GaN, antisite Ga on the N sublattice, charge +3, spin 1/2, about Cs symmetry, nucleus: Ga with 3 N at 1.89 Å, 3.38 Å from the atom with the most spin by PBEsol on HSE06 geometries (remark: this charge is never the stable one) → nuclear quadrupole coupling constant (NQCC) of gallium-69 84.7 MHz, Voronoi atomic spin population ρ 0.043 electrons